- wurtzite AlN with Y on 33.3% of the cation sites, (0001) film at 0% biaxial strain, one quasi-random Al32Y16N48 cell: r2SCAN+rVV10 (remark: this method missed its lab check) electromechanical coupling kt² 13.7 %
- wurtzite AlN with Sc on 33.3% of the cation sites, (0001) film at -1% biaxial strain, one quasi-random Al32Sc16N48 cell: GGA-PBEsol (remark: the same calculation in r2SCAN+rVV10 missed its lab check) electromechanical coupling kt² 17.4 %
- wurtzite GaN with Zn on 25% of the cation sites and Nb on 12.5% of the cation sites, stress-free, one quasi-random Ga30Zn12Nb6N48 cell: r²SCAN (remark: not checked against measurements) electromechanical coupling kt² 2.5 %
- Si-doped wurtzite Al₀.₇₅Sc₀.₂₅N with Si on 6.25% of cation sites and charge-compensating vacancies on 2.08% of cation sites, (0001) film at -1% biaxial strain, one quasi-random Al32Sc12Si3N48 cell: LDA (remark: the same calculation in r2SCAN+rVV10 missed its lab check) electromechanical coupling kt² 14.7 %
- wurtzite GaN with Zn on 16.7% of the cation sites and Ti on 16.7% of the cation sites, (0001) film at +2% biaxial strain, one quasi-random Ga32Zn8Ti8N48 cell: r²SCAN (remark: not checked against measurements) electromechanical coupling kt² 4.8 %
- wurtzite AlN doped with 20.8% Sc on the cation sites, stress-free, one quasi-random Al38Sc10N48 cell: r2SCAN+rVV10 (remark: this method missed its lab check) electromechanical coupling kt² 13.4 %
- wurtzite GaN doped with 16.7% Lu on the cation sites, (0001) film at +1% biaxial strain, one quasi-random Ga40Lu8N48 cell: GGA-PBEsol (remark: not checked against measurements) electromechanical coupling kt² 6.6 %
- wurtzite AlN co-doped with Zn (8.33% of cation sites) and Zr (8.33% of cation sites), (0001) film at +2% biaxial strain, one quasi-random Al40Zn4Zr4N48 cell: r2SCAN+rVV10 (remark: this method missed its lab check) electromechanical coupling kt² 14.5 %
- wurtzite AlN with Mg on 8.33% of the cation sites and Ti on 8.33% of the cation sites, stress-free, one quasi-random Al40Mg4Ti4N48 cell: LDA (remark: the same calculation in r2SCAN+rVV10 missed its lab check) electromechanical coupling kt² 11.9 %
- w-Al₀.₆₇Sc₀.₃₃N:(Zn,O) with Zn substituting 2.08% of cations and O substituting 2.08% of anions, stress-free, one quasi-random Al31Sc16ZnN47O cell: GGA-PBEsol (remark: the same calculation in r2SCAN+rVV10 missed its lab check) electromechanical coupling kt² 27.9 %
- wurtzite Al₀.₆₇Sc₀.₃₃N doped with 25% Ga on the cation sites, stress-free, one quasi-random Al20Sc16Ga12N48 cell: r²SCAN (remark: the same calculation in r2SCAN+rVV10 missed its lab check) electromechanical coupling kt² 14.6 %
- wurtzite GaN with Zn on 33.3% of the cation sites and Ta on 16.7% of the cation sites, stress-free, one quasi-random Ga24Zn16Ta8N48 cell: HSE (remark: not checked against measurements) electromechanical coupling kt² 4.6 %
- w-Al₀.₆₇Sc₀.₃₃N:(Si,C) with Si substituting 2.08% of cations and C substituting 2.08% of anions, stress-free, one quasi-random Al31Sc16SiCN47 cell: HSE (remark: the same calculation in r2SCAN+rVV10 missed its lab check) electromechanical coupling kt² 21.2 %
- Hf-doped wurtzite Al₀.₇₅Sc₀.₂₅N with Hf on 18.8% of cation sites and charge-compensating vacancies on 6.25% of cation sites, stress-free, one quasi-random Al24Sc12Hf9N48 cell: r2SCAN+rVV10 (remark: this method missed its lab check) electromechanical coupling kt² 30.2 %
- wurtzite Al₀.₇₅Sc₀.₂₅N doped with 8.33% La on the cation sites, (0001) film at -2% biaxial strain, one quasi-random Al32Sc12La4N48 cell: GGA-PBEsol (remark: the same calculation in r2SCAN+rVV10 missed its lab check) electromechanical coupling kt² 11.6 %
- wurtzite GaN doped with 33.3% Sc on the cation sites, (0001) film at +2% biaxial strain, one quasi-random Ga32Sc16N48 cell: r2SCAN+rVV10 (remark: not checked against measurements) electromechanical coupling kt² 19.8 %
- wurtzite AlN doped with 41.7% Y on the cation sites, stress-free, one quasi-random Al28Y20N48 cell: r2SCAN+rVV10 (remark: this method missed its lab check) electromechanical coupling kt² 17.7 %
- wurtzite AlN with Ca on 8.33% of the cation sites and Ta on 4.17% of the cation sites, stress-free, one quasi-random Al42Ca4Ta2N48 cell: r²SCAN (remark: the same calculation in r2SCAN+rVV10 missed its lab check) electromechanical coupling kt² 8.8 %
- wurtzite AlN co-doped with Ca (12.5% of cation sites) and Si (12.5% of cation sites), stress-free, one quasi-random Al36Ca6Si6N48 cell: r2SCAN+rVV10 (remark: this method missed its lab check) electromechanical coupling kt² 6.7 %
- wurtzite AlN with Lu on 8.33% of the cation sites, (0001) film at -2% biaxial strain, one quasi-random Al44Lu4N48 cell: GGA-PBEsol (remark: the same calculation in r2SCAN+rVV10 missed its lab check) electromechanical coupling kt² 5.3 %
- wurtzite Al0.67Sc0.33N with La on 8.33% of the cation sites, (0001) film at -3% biaxial strain, one quasi-random Al28Sc16La4N48 cell: r²SCAN (remark: the same calculation in r2SCAN+rVV10 missed its lab check) electromechanical coupling kt² 7.7 %
- wurtzite GaN doped with 4.17% Dy on the cation sites, stress-free, one quasi-random Ga46Dy2N48 cell: HSE (remark: not checked against measurements) electromechanical coupling kt² 2.1 %
- wurtzite ZnO doped with 25% Ca on the cation sites, stress-free, one quasi-random Zn36Ca12O48 cell: r²SCAN (remark: not checked against measurements) electromechanical coupling kt² 19.7 %
- B4 GaN with 8.33% As occupancy of the anion site, stress-free, Ga48N44As4 cell: HSE (remark: not checked against measurements) electromechanical coupling kt² 1.4 %
- wurtzite Al₀.₇₅Sc₀.₂₅N doped with 8.33% Ga on the cation sites, (0001) film at +3% biaxial strain, one quasi-random Al32Sc12Ga4N48 cell: r²SCAN (remark: the same calculation in r2SCAN+rVV10 missed its lab check) electromechanical coupling kt² 27.0 %
- wurtzite GaN doped with 12.5% B on the cation sites, stress-free, one quasi-random Ga42B6N48 cell: GGA-PBEsol (remark: not checked against measurements; functionals disagree widely) electromechanical coupling kt² 0.4 %
- wurtzite Ga₀.₇₅Sc₀.₂₅N doped with 8.33% Al on the cation sites, stress-free, one quasi-random Ga32Sc12Al4N48 cell: HSE (remark: not checked against measurements) electromechanical coupling kt² 7.6 %
- wurtzite GaN co-doped with Be (16.7% of cation sites) and Si (16.7% of cation sites), stress-free, one quasi-random Ga32Be8Si8N48 cell: r²SCAN (remark: not checked against measurements) electromechanical coupling kt² 0.8 %
- wurtzite GaN co-doped with Mg (25% of cation sites) and Si (25% of cation sites), stress-free, one quasi-random Ga24Mg12Si12N48 cell: LDA (remark: not checked against measurements) electromechanical coupling kt² 4.0 %
- wurtzite AlN doped with 16.7% Gd on the cation sites, (0001) film at +3% biaxial strain, one quasi-random Al40Gd8N48 cell: r2SCAN+rVV10 (remark: this method missed its lab check) electromechanical coupling kt² 14.5 %
- wurtzite AlN with Sc on 8.33% of the cation sites, (0001) film at -2% biaxial strain, one quasi-random Al44Sc4N48 cell: r²SCAN (remark: the same calculation in r2SCAN+rVV10 missed its lab check) electromechanical coupling kt² 4.7 %
- wurtzite GaN co-doped with Mg (8.33% of cation sites) and Ta (4.17% of cation sites), stress-free, one quasi-random Ga42Mg4Ta2N48 cell: r2SCAN+rVV10 (remark: not checked against measurements) electromechanical coupling kt² 2.5 %